DFT results

r²SCAN+rVV10 predicts that Ho₄Te₃S₄ (C2/m) has a ΔEf of -1.99 eV/atom. DFT (r2SCAN) gives Rh₇Sn₃ (C2/m) a ΔEf of -0.31 eV/atom. DFT (r2SCAN) gives Zr2Be2Al (P4/mbm) a ΔEf of -0.37 eV/atom. DFT (r2SCAN) predicts that ScHf2Co (Pnma) has a ΔEf of -0.12 eV/atom. DFT (r2SCAN) gives Ca₆Pd₂N (P2₁/c) a ΔEf of -0.64 eV/atom. r²SCAN+rVV10 predicts that Pb2InNpCl8 (P2/m) has a ΔEf of -1.64 eV/atom. DFT (r2SCAN) predicts that V₂MnGa₂ (C2/m) has a ΔEf of -0.24 eV/atom. DFT (r2SCAN) predicts that Ag₂CuAuF₆ (P1̄) has a ΔEf of -1.32 eV/atom. DFT (r2SCAN) predicts that Ga₂O₃ (Cmc2₁) has a ΔEf of -1.99 eV/atom. Measurements on Ga2O3 (β, C2/m) find a formation enthalpy of -260.3 kcal/mol (298 K). r²SCAN+rVV10 gives RbBaTaSe₄ (P2₁/m) a ΔEf of -1.53 eV/atom. r²SCAN+rVV10 gives Ra₅SiI₅ (C2/m) a ΔEf of -1.47 eV/atom. DFT (r2SCAN) predicts that Pt₂PoO₄ (I4₁/a) has a ΔEf of -0.68 eV/atom. DFT (r2SCAN) predicts that LaZn₁₁Al (C2/m) has a ΔEf of -0.21 eV/atom. r²SCAN+rVV10 gives K₂PdTeSe (Imm2) a ΔEf of -0.98 eV/atom. DFT (r2SCAN) predicts that Pt5Zn3 (Cmmm) has a ΔEf of -0.50 eV/atom. r²SCAN+rVV10 gives TlBiSnBr₆ (P4₂nm) a ΔEf of -0.80 eV/atom.